Calculated properties

Compound	Method	Remark	Antiphase boundary energy [J/m²]
(3 1 0) APB (R = 1/2[1 1̄ 1]) in CsCl-type RuAl	RPBE	not checked against measurements	0.668